{"compound": "Sc2Hf3N4", "space_group": "#164", "system": "isolated S solute atom", "method": "r2SCAN", "E_sol(S_N) [eV]": -2.13, "solution energy of S on the N site at saturation [eV]": 1.44, "volume change per S atom substituting for N [Å³]": 10.1}
{"compound": "HfTi4N6", "space_group": "Cmcm", "system": "dilute S solute", "method": "r2SCAN", "E_sol(S_N) [eV]": 1.42, "solution energy of S on the N site at saturation [eV]": 2.66, "volume change per S atom substituting for N [Å³]": 10.0}
{"compound": "WC-type NbN", "space_group": "P-6m2", "system": "dilute S solute", "method": "r2SCAN", "E_sol(S_N) [eV]": 0.00, "solution energy of S on the N site at saturation [eV]": 1.91, "volume change per S atom substituting for N [Å³]": 9.6}
{"compound": "HfTaN2", "space_group": "Pbcm", "system": "dilute S solute", "method": "r2SCAN", "E_sol(S_N) [eV]": 0.87, "solution energy of S on the N site at saturation [eV]": 3.18, "volume change per S atom substituting for N [Å³]": 10.4}